CoF2 in P-31m by r²SCAN+U+rVV10 => enthalpy of formation -2.3 eV per atom [experiment: CoF2 (tetragonal, P42/mnm): formation enthalpy = -2.32 eV/atom (298 K)]
lanthanum yttrium copper telluride (LaYCu2Te5) in P2/m, #10, nonmagnetic calculation by r²SCAN+rVV10 => enthalpy of formation -0.9 eV per atom
calcium tin nitride (CaSnN2) in R-3m, #166 by DFT (r2SCAN) => enthalpy of formation -0.6 eV per atom
gold vanadium antimonide (Au2VSb) in C2/m, #12 by r²SCAN+rVV10 => enthalpy of formation 0.2 eV per atom
nickel bismuth sulfide (Ni4Bi2S) in P1, #1 by r²SCAN+rVV10 => enthalpy of formation -0.1 eV per atom
Sr2ZnGeS5 in P21/c by DFT (r2SCAN) => enthalpy of formation -1.5 eV per atom
HfSbPS6 in P21/c, #14 by r²SCAN+rVV10 => enthalpy of formation -0.8 eV per atom
HfZrSnO6 in P42nm by r²SCAN+rVV10 => enthalpy of formation -3.1 eV per atom
Ga5As4P in P-4m2, #115 by r²SCAN+rVV10 => enthalpy of formation -0.5 eV per atom
barium magnesium oxide (BaMg4O5) in I-4, #82 by DFT (r2SCAN) => enthalpy of formation -2.7 eV per atom
indium gallium selenide (InGaSe2) in Pm, #6 by r²SCAN+rVV10 => enthalpy of formation -0.7 eV per atom
molybdenum manganese arsenide (MoMn3As3) in C2/m, #12 by r²SCAN+rVV10 => enthalpy of formation -0.4 eV per atom
potassium ruthenium niobium oxide (K2RuNbO6) in Fm-3m, #225 by hybrid DFT (HSE06) => enthalpy of formation -1.9 eV per atom
magnesium manganese vanadium oxide (Mg6MnV2O9) in C2/m, #12 by r²SCAN+U => enthalpy of formation -2.7 eV per atom
TiTeF8 in P21 by r²SCAN+rVV10 => enthalpy of formation -2.9 eV per atom
strontium silver niobium oxide (SrAgNbO4) in Cmc21, #36 by DFT (r2SCAN) => enthalpy of formation -2.5 eV per atom
TlGeSe3 in P21/c by DFT (r2SCAN) => enthalpy of formation -0.3 eV per atom
WTiAg2Cs4S8 in C2, #5 by hybrid DFT (HSE06) => enthalpy of formation -1.1 eV per atom
GeMoO4 in P2/c by DFT (r2SCAN) => enthalpy of formation -1.9 eV per atom
ZnZrN2 in P63mc by DFT (r2SCAN) => enthalpy of formation -1.1 eV per atom
barium iridium oxide (Ba5Ir2O10) in C2221, #20 by DFT (r2SCAN) => enthalpy of formation -2.2 eV per atom
Nb2SiO7 in P21, #4, nonmagnetic calculation by r²SCAN+rVV10 => enthalpy of formation -2.9 eV per atom
Fe7Sb10O18Br8 in P-1 by r²SCAN+U+rVV10 => enthalpy of formation -1.4 eV per atom
calcium gadolinium oxide (Ca2Gd2O5) in C2/m, #12 by DFT (r2SCAN) => enthalpy of formation -3.4 eV per atom
osmium selenide (OsSe6) in C2/m, #12 by r²SCAN+rVV10 => enthalpy of formation 0.0 eV per atom
γ-magnesium silver antimonide by r²SCAN+rVV10 => enthalpy of formation -0.3 eV per atom
AlAg2BO4 in Pc, #7 by DFT (r2SCAN) => enthalpy of formation -1.9 eV per atom
bismuth tungsten oxide (BiWO4) in Pna21, #33 by r²SCAN+U => enthalpy of formation -1.9 eV per atom
Bi2MnTe4 in R-3m by r²SCAN+rVV10 => enthalpy of formation -0.3 eV per atom
copper indium selenide (Cu5InSe4) in P3m1, #156 by r²SCAN+rVV10 => enthalpy of formation -0.2 eV per atom
aluminum molybdenum nitride (AlMo4N5) in P63mc, #186 by DFT (r2SCAN) => enthalpy of formation -0.7 eV per atom
Sc2Nb3V2Mn8 in I-4 by DFT (r2SCAN) => enthalpy of formation 0.0 eV per atom